Simulation summary

DFT (r2SCAN) run on Σ5 (210)[001] symmetric tilt GB in CsCl-type NiAl with W on Al sites, 1.36 solute atoms/nm² (remark: not checked against measurements) finished: most-stable-site segregation energy, bulk NiAl same-site reference, negative when bound = -0.93 eV